HSE06 predicts that K₄SnSiS₆ [P1] has a calculated E_g (direct) of 3.61 eV, a calculated energy gap including spin-orbit interaction of 3.58 eV and a calculated direct band gap with SOC of 3.61 eV.